First-principles data

Crystal	Symmetry	Theory	Formation energy [eV per atom]
tetragonal NbNiSi	P4/nmm	DFT-r2SCAN	-0.73
rhombohedral Na2PdCl6	R-3	r²SCAN+D3(BJ)	-1.31